First-principles data

With r2SCAN+rVV10 shifted to the HSE06 gap, we obtain for Rb$_{4}$SnSiSe$_{6}$ in #1 a long-wavelength index of refraction of 2.06, an optical permittivity ε$_{opt}$ of 4.25, a real part of the complex refractive index at 589 nm of 2.17, a long-wavelength refractive-index anisotropy of 0.126, an optical anisotropy Δn (589 nm) of 0.152 and an Abbe number V$_{d}$ of 12.